{"formula": "Si vacancy near the interface of a SiO₂ layer on 4H-SiC(112̄0)", "case": "6.8 Å past interface 1 into 4H-SiC, position bonded to 4 carbon atoms", "xc": "TASK", "remark": "one site in one model; one charge is only metastable; the same calculation in HSE06 missed its lab check", "position of the -3/-4 charge transition level relative to the valence-band maximum of 4H-SiC [eV]": 2.98}
{"formula": "undercoordinated C site (three Si neighbors, one dangling bond) to which Cl has been added near the boundary between Al₂O₃ and 4H-SiC(0001)", "case": "1.1 Å from the Al₂O₃/4H-SiC(0001̄) C-face interface (interface 2), on the 4H-SiC side", "xc": "DFT-HSE06", "remark": "one site in one model; a lower structure may be missing; the passivant doesn't stay bonded at the defect; the defect moves or rebonds away from this site; its depth differs with its charge; this method missed its lab check", "position of the -1/-2 charge transition level relative to the valence-band maximum of 4H-SiC [eV]": 1.60}